Computed values

| Compound | Theory | Remark | Result |
|---|---|---|---|
| lutetium diboride/β-Ga2O3 (100) Schottky junction | r²SCAN with HSE06 band edges | this method failed its lab check | φBn -0.05 eV; φBp 4.23 eV |
| Pmmn Cu3Sn(001) on F-43m BeTe(100) | r²SCAN+rVV10 with HSE06 band edges | this method failed a lab check: a barrier's change between two metals on one substrate | φBn 1.75 eV; φBp 0.64 eV |
| VPt/indium phosphide (001) Schottky junction | r²SCAN with HSE06 band edges | this method failed its lab check | φBn 0.44 eV; φBp 0.89 eV |
| copper diselenide (101) [Pnnm]/PrSF (001) [P4/nmm] Schottky contact | r²SCAN+rVV10 with HSE06 band edges | this method failed a lab check: a barrier's change between two metals on one substrate; 4f levels left out | φBn 0.65 eV; φBp 1.42 eV |
| TbHg (100) [Pm-3m]/zinc selenide (100) [F-43m] Schottky contact | r²SCAN+rVV10 with HSE06 band edges | this method failed a lab check: a barrier's change between two metals on one substrate; 4f levels left out | φBn 0.90 eV; φBp 1.44 eV |
| hafnium (0001)/sodium chloride (001) (rock salt structure) stack | r²SCAN+rVV10 with HSE06 band edges | - | φBn 1.92 eV |
| interface between TiN(111) and 4H-SiC(0001) | DFT (r2SCAN) | the cell has a built-in field; an idealized interface; this method failed its lab check on Si and Ge | Schottky barrier height for electrons 1.69 eV; SBH for holes 0.91 eV |
| YIn3/AlGaN2 (0001) Schottky junction | r²SCAN with HSE06 band edges | this method failed its lab check | φBn 2.19 eV; φBp 1.99 eV |
| ErGa2 on AlGaN2(000-1) | r²SCAN with HSE06 band edges | this method failed its lab check; 4f levels left out | φBn 2.56 eV; φBp 1.62 eV |
| tantalum phosphide (001) [I41md]/cadmium telluride (100) [F-43m] Schottky contact | r²SCAN+rVV10 with HSE06 band edges | this method failed a lab check: a barrier's change between two metals on one substrate | φBn 0.01 eV; φBp 1.29 eV |
| Pm-3m HoHg(110) on R-3m RbLaS2(10-14) | r²SCAN+rVV10 with HSE06 band edges | this method failed a lab check: a barrier's change between two metals on one substrate; 4f levels left out | φBn 0.34 eV; φBp 3.08 eV |
| lutetium monosulfide (100) [Fm-3m]/MgAs4 (100) [P41212] Schottky contact | r²SCAN+rVV10 with HSE06 band edges | this method failed a lab check: a barrier's change between two metals on one substrate | φBn 1.04 eV; φBp 0.36 eV |
| Pm-3m LaCd(100) on I-42d CuInTe2(001) | r²SCAN+rVV10 with HSE06 band edges | this method failed a lab check: a barrier's change between two metals on one substrate | φBn 0.41 eV; φBp 0.42 eV |
| CuAu3 (100) [Pm-3m]/gallium antimonide (100) [F-43m] Schottky contact | r²SCAN+rVV10 with HSE06 band edges | this method failed a lab check: a barrier's change between two metals on one substrate | φBn 0.53 eV; φBp 0.08 eV |
| copper (111)/magnesium oxide (110) (rock salt structure) stack | r²SCAN+rVV10 with HSE06 band edges | - | φBn 3.02 eV |
| TiRe/O-terminated diamond (001) Schottky junction | r²SCAN with HSE06 band edges | this method failed its lab check | φBn 3.78 eV; φBp 1.51 eV |
| Cd on AlN(000-1) | r²SCAN with HSE06 band edges | this method failed its lab check | φBn 3.84 eV; φBp 1.77 eV |
| nickel monosilicide/silicon (111) Schottky junction, with segregated Li | r²SCAN with HSE06 band edges | this method failed its lab check | φBn 0.50 eV; φBp 0.62 eV |
| palladium (111)/zirconium silicate (100) (zircon structure) stack | r²SCAN+rVV10 with HSE06 band edges | - | φBn 2.59 eV |
| iron (110)/single-layer indium monoselenide | r²SCAN+rVV10 with HSE06 band edges | the sheet didn't stay whole; this method failed a lab check: a barrier's change between two contacts, against spectra | φBn 0.632 eV; φBp 1.78 eV |
| indium antimonide channel with an amorphous Zr0.6Al0.4O1.8 dielectric | r²SCAN with hybrid band edges | a learned potential made the glass; this method failed its lab check | electron injection barrier 2.951 eV; hole injection barrier 3.113 eV |
| niobium monosulfide/SiGe (110) Schottky junction | r²SCAN with HSE06 band edges | this method failed its lab check | φBn 0.50 eV; φBp 0.53 eV |
| CoSb on AlN(000-1) | r²SCAN with HSE06 band edges | this method failed its lab check | φBn 2.69 eV; φBp 2.92 eV |
| Ir2Si/gallium antimonide (110) Schottky junction | r²SCAN with HSE06 band edges | this method failed its lab check | φBn 0.23 eV; φBp 0.30 eV |